Formula  Space group  Case  Theory  Remark  Substitution energy E_sub [eV]
Ir  -  Mn_Ir, substitution level 1/27  DFT (PBEsol)  -  -0.78
Cs2HgF4 (cesium mercury fluoride)  I4/mmm  S_F (next to 1 Hg), (001) biaxial strain ε_∥ = -1.5% (ordered-cell indexing), 1 of 20 sublattice sites  r2SCAN meta-GGA  doubtful: it includes the strain energy of another functional's geometry  4.75
ordered Ga0.5Al0.5Sb  R3m  Sn_Al, substitution level 1/7  SCAN  doubtful: it includes the strain energy of another functional's geometry  0.99
Si2CGe  P3m1  P substituting for C, 1 in 9  MACE-MPA-0 (machine-learned potential)  -  -0.56
LiPd7  Fm-3m  Ga substituting for Li, 1 in 4  r2SCAN meta-GGA  doubtful  -0.46
Ta-Ir-Co compound TaIrCo2  P4/mmm  Ag_Ir, substitution level 1/8  PET-MAD-S 1.6 (machine-learned potential)  -  2.12
fcc La  Fm-3m  Y_La, substitution level 1/27  r2SCAN+SOC  doubtful: it includes the strain energy of another functional's geometry  -0.10
ordered Ge0.5Sn0.5O2  Cmmm  vanadium-for-Ge substitution, substitution level 1/4  r2SCAN meta-GGA  -  -2.62
WMoS2Se2  P-3m1  Nb substituting for W, 1 in 6  vdW-DF-C09  doubtful: it includes the strain energy of another functional's geometry  -1.09
CdZnS2  P3m1  Br substituting for S (next to 1 Cd and 3 Zn), 1 in 18  r2SCAN meta-GGA  -  1.56
Pb2Sn4S3Se3  Pm  Bi substituting for Se (site 1 of 3), 1 in 6  DFT (PBE)  doubtful: it includes the strain energy of another functional's geometry  1.83
GeN2OSi  P2_1  Al_Si, substitution level 1/6  DFT (PBEsol)  -  1.99